1. CrO3 in Ama2, neutral Cr vacancy, 32-atom cell: LDA total magnetic moment per cell 0.000 μ_B, largest local magnetic moment (spin contribution) 0.000 μ_B
2. wurtzite CdS in P63mc, (10-10) surface, 7.1 Å film: revPBE+D3(BJ) computed smallest direct gap 1.798 eV [experimental value: bulk CdS (wurtzite, P63mc): band gap 2.42 eV (at Γ)]
3. SnSi3H, sheet: HSE03 valence band maximum below the vacuum level 4.94 eV
4. B₂NP in R3m, rhombohedral, neutral boron on the phosphorus site, 52-atom supercell: WC (remark: doubtful) total magnetic moment per cell 0.015 μ_B
5. Fe in Fm-3m, (001) surface, 15.3 Å film: PBEsol (remark: doubtful) specific surface energy 3.82 J/m^2 [experimental value: Fe (δ, Im-3m): mean surface energy 1.91 J/m² (at melting point, in argon, zero creep)]
6. W₂SeTe₃ in Pm, monoclinic, 2D sheet, 1 layer thick: optB88-vdW (remark: doubtful) EA 4.53 eV
7. AlNi in R3̄m, rhombohedral, neutral hydrogen interstitial defect, +1.6% biaxial strain in the (0001) plane (cubic {111}), 32-atom supercell: PBE DOS within ~0.4 eV of EF 0.466 states/eV per atom
8. diamond cubic Si in Fd3̄m, cubic, substitutional indium, 1-in-32 replacement: PBE (remark: doubtful) energy of substitution 1.34 eV
9. hexagonal GaS, 2D sheet, 4 layers thick: PBE0@PBE computed smallest direct gap 3.605 eV [experimental value: bulk GaS (P63/mmc): smallest direct gap 2.83 eV (single crystal, 298 K, peak position, possibly excitonic, reflection peak)]
10. CdNiTi in P6̄2m, hexagonal: r2SCAN DOS within ~0.4 eV of EF 0.888 states/eV per atom
11. CdMgS₂O₈ in Amm2, orthorhombic: LDA (remark: doubtful) reciprocal of the direction-averaged inverse hole effective mass 2.908 m₀
12. Al₃GaIn₂P₆ in Cm, monoclinic: PET-OMat-S+D3(BJ) (machine-learned potential) bulk modulus 78 GPa